Calculated properties

[PBEsol on HSE06 geometries] monoclinic hafnium dioxide, F-Mg pair (F_O–Mg_Hf), charge 0, spin 1/2, on the O site with 3 Hf at a mean 2.08 Å, about C1 symmetry, nucleus: O with 3 Hf at 2.04 to 2.18 Å, 2.64 Å from the atom with the most spin (remark: this charge is never the stable one): a_iso(¹⁷O) = -9.38 MHz, axial component of the ¹⁷O hyperfine tensor, (A∥ − A_iso)/2 = -15.0 MHz, N↑ − N↓ in the atom's Voronoi cell = 0.095 electrons